crystal; symmetry; functional; remark; formation energy [eV/atom]
tetragonal CdH6Pb2; I4/mmm; rev-vdW-DF2; -; 0.46
orthorhombic GaSeTeTl; Amm2; MACE-MPA-0 (machine-learned potential); -; -0.48
orthorhombic Mn4Si4Sm3; Immm; GGA-PBE; -; -0.45
monoclinic ordered Mg0.5Zn0.5O; C2/m; MACE-MPA-0 (machine-learned potential); -; -2.13
orthorhombic ordered ZrSe0.5S0.5; Imm2; LAK; doubtful: it includes the strain energy of another functional's geometry; -1.56
monoclinic HfO6Pb2Ru; C2/m; r2SCAN+rVV10; doubtful: it includes the strain energy of another functional's geometry; -2.08
Cd4Pb2S3Se3; P3m1; PBE+D3(BJ); doubtful: it includes the strain energy of another functional's geometry; -0.51
orthorhombic Ba2CoGaO5; Ima2; PBE+U; -; -2.35
hexagonal KPSn; P6_3mc; GGA-PBEsol; -; -0.37
orthorhombic FeO3Pb2; Immm; GGA-PBEsol; -; -1.10
orthorhombic BaO6SrZr2; Amm2; GGA-PBE; -; -3.30
orthorhombic HfSe6Te2W3; Pmm2; GGA-PBE; doubtful: it includes the strain energy of another functional's geometry; -0.48
NbAs2; I4/mmm; PBE+D3(BJ); -; -0.47
monoclinic FeMg2O5V; C2; PBE+U; -; -2.39
HfRuPtSi2; I-4m2; MS2; -; -0.72
trigonal Cd5O6Zn; P-3m1; RPBE+D3; doubtful: it includes the strain energy of another functional's geometry; -1.01